Simulation summary

ReNiZn4Cd2 in P4/mmm was studied in DFT-PBEsol, where its reflectance R at λ = 589 nm equals 44.49 %, its index of refraction n for 589 nm light equals 3.311, its absorption index k at 589 nm equals 2.296, its index of refraction n for 193 nm light equals 0.943 and its absorption index k at 193 nm equals 2.366.

Within hybrid DFT (HSE06), tetragonal perovskite KNbO3 is found to have a calculated minimum direct energy gap of 3.906 eV.

Ge2Si7C3 in Cm was studied in PET-MAD-S 1.6 (machine-learned potential), where its bulk modulus B_0 equals 120 GPa.

Ni3Cd in I4/mmm (ISPIN = 1) was studied in BEEF-vdW (remark: doubtful: it includes the strain energy of another functional's geometry), where its energy with respect to the ferromagnetically initialized state equals 14.58 meV per Ni atom.

Ca2RuTaO6 in C2/m was studied in DFT (r2SCAN), where its formation energy from the elements equals -2.75 eV/atom.

Within M06-SX, TlVF8 in Amm2 (+2% uniaxial strain along [001]) is found to have a calculated minimum direct energy gap of 4.735 eV.

Sr2Rh4NiP3 in P-4m2 (under biaxial strain of +2% in the (100) plane) was studied in DFT-PBEsol, where its density of states within about 0.2 eV of the Fermi energy equals 0.744 states/eV per atom, its spin polarization near the Fermi level equals -0.91 %, its largest local spin magnetic moment μ_spin equals 0.296 Bohr magnetons and its mean in-plane stress σ_∥ (positive = tensile) equals 3.375 GPa.

HfMo3Se2Te6 in P3m1 (+2.4% uniaxial strain along [0001]) was studied in DFT (LDA), where its calculated E_g equals 0.00 eV.

Within rVV10, Zr2TaS5Te in Cm is found to have an average volume per atom of 23.7 A^3/atom.

Within DFT-PBEsol, CoNi3Se4 in P-43m (under biaxial strain of -0.5% in the (110) plane) is found to have a density of states within about 0.2 eV of the Fermi energy of 0.767 states/eV per atom, a spin polarization near the Fermi level of 30.92 %, a largest local spin magnetic moment μ_spin of 1.000 Bohr magnetons, a μ_orb of the most magnetic element of 0.037 Bohr magnetons, a strain energy E_s of 0.248 meV/atom and a mean in-plane stress σ_∥ (positive = tensile) of -0.369 GPa.

Na2CaHfTe4 in P2/m was studied in DFT-PBEsol, where its calculated minimum direct energy gap equals 0.158 eV.

Ti2Se in P6_3/mmc (constrained to the Hf2Se lattice) was studied in DFT (r2SCAN), where its bulk modulus B_0 equals 51 GPa.